Within rVV10, ZnGe2HfO5 (P3m1) is found to have a Voigt–Reuss–Hill shear modulus of 15.31 GPa, a Hill Young's modulus EH of 41.79 GPa, a C11 of 180.1 GPa, a C12 of 100.1 GPa and a C13 of 18.87 GPa.